crystal & space group & system & theory & computed electronic band gap [eV] & expt. \\
\hline
CO2 & P42/mnm & at 1 GPa & r2SCAN & 7.21 & - \\
Ce4CuIn3 & P4/mmm & - & r2SCAN & 0.00 & - \\
SbB$_{7}$P$_{6}$As$_{2}$ & P3m1 & - & HSEsol & 0.00 & - \\
W$_{3}$TaS$_{5}$Se$_{3}$ & Cm & +2% biaxial strain in the (100) plane & rev-vdW-DF2 & 0.00 & - \\
Sc$_{3}$P$_{2}$Bi & P6$_{3}$/mmc & -4.5% uniaxial strain along [0001], other dimensions held & HSE06 & 0.00 & - \\
GaIn$_{2}$SbAs$_{4}$ & I$\bar{4}$2m & on the lattice of In2GaAlAs4 & LDA & 0.00 & - \\
Ag$_{2}$MgGeTe$_{4}$ & C2 & - & r2SCAN & 0.62 & - \\
Ag$_{6}$La$_{2}$Ca & P6/mmm & - & OFR2 & 0.00 & - \\
Cr7S8 & C2/m & on the lattice of Cr7Se8 & HSE06 & 0.00 & - \\
Sc2FeAl4Ga2 & I4/mmm & - & vdW-DF-cx & 0.00 & - \\
Ni$_{3}$IrV$_{4}$ & R$\bar{3}$m & at 6 GPa & PBEsol & 0.00 & - \\
HfZrW4 & F-43m & on the lattice of HfZrCo4 & HSE06 & 0.00 & - \\
Rb$_{3}$SbSeTe$_{3}$ & R3m & - & DD-PBE0 & 1.82 & - \\
HfSnO4 & P-3m1 & - & DSH & 4.74 & - \\
LaScWO6 & P312 & on the lattice of LaAlWO6 & evGW@r²SCAN & 5.90 & - \\
SbAs$_{5}$S$_{3}$Se$_{6}$ & Cm & +3% uniaxial strain along [100] & r²SCAN+D3(BJ) & 0.67 & - \\
chalcopyrite CdGeP2 & I-42d & +4.5% biaxial strain in the (001) plane & HSE06 & 1.32 & unstrained CdGeP2 (chalcopyrite, I-42d): band gap 1.72 eV \\
Al$_{4}$AuNiSr$_{2}$ & Amm2 & -2% biaxial strain in the (001) plane & PBEsol & 0.00 & - \\
Ti2MoSe2Te4 & P3m1 & - & LDA & 0.00 & - \\
PbNi$_{6}$Ti & P4/mmm & - & HSE06 & 0.00 & - \\
Pb3Sc4O9 & R3 & - & DD-r²SCANH & 3.56 & - \\
SnTaZrS$_{6}$ & Cm & +1% biaxial strain in the (001) plane, other dimensions held & HSE06+D3(BJ) & 0.00 & - \\
Cu$_{4}$SrP$_{3}$ & P4/mmm & - & HSE06 & 0.00 & - \\
Ca2TeF2 & P-3m1 & - & r²SCAN+SOC & 1.62 & - \\
RuSc$_{6}$Te$_{2}$ & P$\bar{6}$2m & - & rSCAN & 0.00 & - \\
Sc$_{2}$GeSe$_{4}$ & Fd$\bar{3}$m & - & PBE0 & 1.89 & - \\
monoclinic ferrocene (C$_{10}$H$_{10}$Fe) & - & at 1 GPa & DD-r²SCANH & 6.96 & - \\
strontium hexafluoroplumbate (SrPbF$_{6}$) & R$\bar{3}$ & on the lattice of BaPbF6 & DSH & 7.75 & - \\
InAg$_{6}$Ni$_{3}$Sb & Cm & -1% uniaxial strain along [010] & r2SCAN & 0.00 & - \\
C$_{5}$H$_{8}$NO$_{3}$PSe & P2$_{1}$/c & - & HSE06+D3 & 3.17 & - \\
ScSbSe$_{3}$ & P2$_{1}$/m & -0.8% biaxial strain in the (001) plane & DD-r²SCANH & 1.26 & - \\
PbSi$_{6}$CGe$_{6}$ & Cm & +1% biaxial strain in the (001) plane, other dimensions held & HSE06 & 0.00 & - \\